Li2CdSiO4 (Pmn21), (010) surface, ending in Li2O2 over O, from the bulk band edges
functional: r2SCAN meta-GGA
electron affinity: 2.86 eV

(001)-oriented Zr2Pd2GaBi surface (No. 122), terminated by half a layer of Pd over Zr, from the bulk band edges
functional: r2SCAN meta-GGA
electron affinity: 3.74 eV

(13-3)-oriented Cd3Se2S surface (No. 9), terminated by Cd3Se2S over Cd3Se2S, from the bulk band edges
functional: r2SCAN+rVV10
electron affinity: 4.93 eV

(10-1)-oriented KLi2(OH)3 surface (No. 11), terminated by H over KH, from the bulk band edges
functional: HSE06 hybrid DFT
electron affinity: -1.20 eV

(10-11)-oriented huntite-type lanthanum iron borate surface, terminated by O over O and Fe, from the bulk band edges
functional: r2SCAN+U
electron affinity: 4.66 eV

TiTaO4 (I41md), (310) surface, ending in 2 O over TiTa, from the bulk band edges
functional: HSE06 hybrid DFT
electron affinity: 3.97 eV

(111)-oriented Cu2CdGeSe2S2 surface (No. 42), terminated by half a layer of Cd over Se, from the bulk band edges
functional: HSE06 hybrid DFT
electron affinity: 3.97 eV

YAlO3 (Pnma), (001) surface, ending in 2 O over O, from the bulk band edges
functional: HSE06 hybrid DFT
electron affinity: 0.16 eV

Cu2AlBS4 (I-4), (101) surface, ending in S over B, S and Al, from the bulk band edges
functional: HSE06 hybrid DFT
electron affinity: 3.37 eV

(11-20)-oriented V3AsTe3 surface (No. 176), terminated by half a layer of As over V, from the bulk band edges
functional: r2SCAN meta-GGA
electron affinity: 4.65 eV

IrP3O9 (P-1), (01-1) surface, ending in O over P, from the bulk band edges
functional: HSE06 hybrid DFT
electron affinity: 4.55 eV

(11-1)-oriented Mg2Sn2AsP3 surface (No. 5), terminated by MgSnAsP over MgSnP2, from the bulk band edges
functional: HSE06 hybrid DFT
electron affinity: 3.91 eV

CaH4As2O8 (P-1), (01-1) surface, ending in H (out of HO) over O (out of HO), O, half a plane of H, As, H (out of HO), O, O (out of HO) and O, from the bulk band edges
functional: HSE06 hybrid DFT
electron affinity: 2.28 eV

(001)-oriented ramsdellite-type titania surface, terminated by O over O and Ti, from the bulk band edges
functional: r2SCAN meta-GGA
electron affinity: 4.89 eV
expt.: TiO2 (phase not stated): electron affinity = 4.1 eV

(010)-oriented PZT 50/50 surface (No. 8), terminated by half a layer of O over Pb2ZrTiO2, from the bulk band edges
functional: r2SCAN meta-GGA
electron affinity: 3.21 eV

(10-110)-oriented alpha-barium borate surface, terminated by O over BO, from the bulk band edges
functional: r2SCAN meta-GGA
electron affinity: 1.32 eV

(11-1)-oriented C8H10K2N2Zn surface (No. 15), terminated by H over half a layer of H, H and C, from the bulk band edges
functional: r2SCAN+rVV10
electron affinity: 0.33 eV

(310)-oriented BaAl2Se4 surface (No. 125), terminated by 0.5 Se (out of 2 Se) over half a layer of Ba, 0.5 Se (out of 2 Se), half a layer of Al, 1.5 Se (out of 2 Se), half a layer of Ba, 1.5 Se (out of 2 Se) and 2 Al, from the bulk band edges
functional: r2SCAN+rVV10
electron affinity: 1.80 eV

(100)-oriented niobium oxide diiodide surface (No. 5), terminated by I over I and Nb2O2, from the bulk band edges
functional: HSE06 hybrid DFT
electron affinity: 4.15 eV

(20-1)-oriented antimony sulfide surface (No. 12), terminated by Sb over Sb and S, from the bulk band edges
functional: r2SCAN+rVV10
electron affinity: 3.98 eV

corderoite (Hg3S2Cl2), (100)-oriented surface, terminated by half a layer of Cl over half a layer of Hg, half a layer of Cl and Hg, from the bulk band edges
functional: r2SCAN+rVV10
electron affinity: 4.84 eV

CuP2 (P21/c), (001) surface, ending in CuP over P, from the bulk band edges
functional: HSE06 hybrid DFT
electron affinity: 3.85 eV

(101)-oriented Ca3Ga2N4 surface (No. 15), terminated by Ga over N, from the bulk band edges
functional: r2SCAN meta-GGA
electron affinity: 0.63 eV

(0001)-oriented CaZn2N2 surface (No. 164), terminated by Zn over N, from the bulk band edges
functional: r2SCAN meta-GGA
electron affinity: 2.81 eV

CdSnAsP (I212121), (011) surface, ending in half a plane of As over Cd, from the bulk band edges
functional: HSE06 hybrid DFT
electron affinity: 4.07 eV

(10-1)-oriented Rb4CuSi2O7 surface (No. 2), terminated by Rb over Rb and 2 O, from the bulk band edges
functional: r2SCAN meta-GGA
electron affinity: 1.44 eV

(100)-oriented alpha-silver difluoride surface, terminated by half a layer of Ag over F, from the bulk band edges
functional: r2SCAN meta-GGA
electron affinity: 6.56 eV

(210)-oriented Ca6HfO8 surface (No. 225), terminated by O over 2 Ca (out of Ca2HfO2) and O, from the bulk band edges
functional: HSE06 hybrid DFT
electron affinity: -0.40 eV

(101)-oriented cesium tungstate surface (No. 62), terminated by 2 O over Cs, from the bulk band edges
functional: r2SCAN meta-GGA
electron affinity: 0.71 eV

(001)-oriented double perovskite calcium magnesium tungstate surface, terminated by half a layer of Ca2O2 over 2 O, from the bulk band edges
functional: HSE06 hybrid DFT
electron affinity: 0.80 eV

(010)-oriented Ni(VO)2(PO4)2 surface (No. 14), terminated by P over NiO4, from the bulk band edges
functional: HSE06 hybrid DFT
electron affinity: 4.31 eV

AgRuO3 (R-3), (10-14) surface, ending in O over O and RuO, from the bulk band edges
functional: HSE06 hybrid DFT
electron affinity: 4.97 eV